Computed values

- Sn_6/ML-WSe2 (ML = monolayer), lowest-energy structure found, unreacted with the surface: rev-vdW-DF2 (remark: the same calculation in r2SCAN+rVV10 missed its lab check) island binding energy per atom with respect to well-separated adatoms (> 0 if bound) 1.79 eV, energy cost of splitting off one atom as an isolated adatom 2.46 eV, dissociation energy into adsorbed 4-atom and 2-atom clusters 2.82 eV, dissociation energy into adsorbed 3-atom and 3-atom clusters 3.45 eV
- AlN, Se substituting for N: r²SCAN with HSE06 band edges (remark: a further charge may be stable; this method missed its lab check) highest stable charge q 1 e, minimum stable charge state 0.00 e
- orthorhombic Hf3P2 (Pnma, no. 62), r2SCAN-relaxed structure, b < c < a: r²SCAN + Boltzmann transport with a constant mean free path (remark: not checked against measurements) [ρ(B) − ρ(0)]/ρ(0) (orbital, B ⊥ J, mean of three axes, Bλ = 100 T nm) 3.1 %, [ρ(B) − ρ(0)]/ρ(0) (orbital, B ⊥ J, mean of three axes, Bλ = 1000 T nm) 59 %, orbital Δρ_∥/ρ_0 averaged over three axes at Bℓ = 100 T·nm 1.2 %, orbital Δρ_∥/ρ_0 averaged over three axes at Bℓ = 1000 T·nm 17 %
- gaseous SiOF(OH), name: fluoro(hydroxo)oxosilicon: binary-encounter-Bethe (BEB) theory on Hartree-Fock orbitals with an ωB97M-V threshold (remark: not checked against measurements) σ_ion (total, electron impact, 100 eV) 6.46 Å², σ_ion (total, electron impact, 200 eV) 5.63 Å², σ_ion (total, electron impact, 500 eV) 3.57 Å², σ_ion (total, electron impact, 1000 eV) 2.23 Å²
- C on Si's site with added H near the interface of SiO2 on the polar faces of 4H-SiC, 5.8 Å into the 4H-SiC from interface 1, the Si face, (0001), of 4H-SiC against SiO2: r2SCAN (remark: one site in one model; shallow levels aren't counted; the passivant doesn't stay bonded at the defect) thermodynamically stable charge state with E_F at the 4H-SiC valence band maximum 1 e, defect charge state with the Fermi level at the conduction band edge of 4H-SiC -1 e
- hydroxylated m-HfO2(-111) with 2.3 terminal and 2.3 bridging OH groups per nm², reaction O-H* + AlEt3 → O-AlEt2* + C2H6 (first ligand exchange), 1.31 nm² surface cell: r²SCAN+rVV10 (remark: not checked against measurements; includes a rearrangement after desorption; other bonds change too) E_des (product) -0.62 eV
- (110)-oriented SrTiO3/BaZrO3 perovskite superlattice, 2:2 cation-layer sequence, relaxed to zero stress, P2, a_pc ≤ b_pc: PBEsol (remark: not checked against measurements) lattice parameter a 4.018 Å, lattice parameter b 4.030 Å, cell length c 4.116 Å, volume per formula unit 66.65 Å^3, mean angle subtended at a shared anion by adjacent octahedral cations 170.1 °
- gaseous PtF2⁺, quartet, cation of: platinum difluoride: ωB97X-D3(BJ) harm. freq. (mode 1/4, ascending) 164 cm-1, harm. freq. (mode 2/4, ascending) 165 cm-1, harm. freq. (mode 3/4, ascending) 766 cm-1, harm. freq. (mode 4/4, ascending) 812 cm-1
- amorphous ternary oxide containing gallium and zinc in a mole ratio of 1 to 5, O atom (bonded to 2 Ga and 1 Zn at 1.78 to 2.00 Å), undefected host, quenched structure no. 1: HSE06 on r²SCAN geometries (remark: such values missed their lab check; a learned potential made the glass) NQCC C_Q for ¹⁷O 5.33 MHz
- otherwise H-covered Si(001)-2×1, band of the Ge-C stretch of CH3 bonded to Ge (mixed with the motion of the slab's own bonds; one mode per cell) at the reacting site after the step SiH3CH3(g) → SiH3* + CH3* (at the two atoms of one dimer (bare Ge and bare Ge)), 2.4 nm² cell: r²SCAN+rVV10 (remark: the product may have lower forms) average bond length for the stretching mode 1.969 Å, Cartesian IFC between the bonded atoms in the bond direction 11.5 eV/Å²
- the reaction Co(cyclo[CCHCHCHCH])(CO)2* → Co(CO)2* + cyclo[CCHCHCHCH]* on Co(0001): harmonic transition-state theory on RPBE//rev-vdW-DF2 200 °C forward rate constant, log10(k/s⁻¹) 3.0, 300 °C forward rate constant, log10(k/s⁻¹) 4.7, 400 °C forward rate constant, log10(k/s⁻¹) 5.9, 300 °C reverse rate constant per site at unit coverages, log10(k/s⁻¹) 7.5
- β′-AuZn, no grain boundaries, completely diffuse surface scattering, orientation average: r²SCAN + a Boltzmann size-effect model (remark: not checked against measurements; its bulk resistivity comes from a calculation that missed its lab check; the phonons aren't converged; the lattice has imaginary phonons at 295 K in one or more functionals) electrical resistivity as a 5 nm thin film at 295 K 18.7 μΩ cm, electrical resistivity as a 10 nm thin film at 295 K 14.7 μΩ cm, electrical resistivity as a 20 nm thin film at 295 K 12.5 μΩ cm, electrical resistivity as a 50 nm thin film at 295 K 11.2 μΩ cm